First-principles data

When SrMnSnSb (space group Cmcm) is calculated with DFT-LDA, the net magnetization is 0.92 μB per atom.
We ran PBEsol+SOC on NaPrSe2 (space group R-3m) and found that its net magnetization is 0.49 μB per atom.
When NdSeF (space group Cmme) (on the lattice of NdTeF) is calculated with HSE06 hybrid DFT, the net magnetization is 0.00 μB per atom.
We ran DFT (PBEsol) on FeO (space group P42/mmc) (remark: not the ground state) and found that its net magnetization is 1.02 μB per atom.
We ran AM05 on Ba2OsBiO6 (space group R-3) (external pressure of 6 GPa) (remark: not the ground state) and found that its net magnetization is 0.30 μB per atom.
When Ni2CuZn (space group C2/m) is calculated with AM05, the net magnetization is 0.00 μB per atom.
When CoMn3Ni4 (space group P4/mmm) is calculated with PBEsol+SOC (remark: not the ground state), the net magnetization is 0.97 μB per atom.
We ran HISS on MoZnInF6 (space group P312) and found that its net magnetization is 0.33 μB per atom.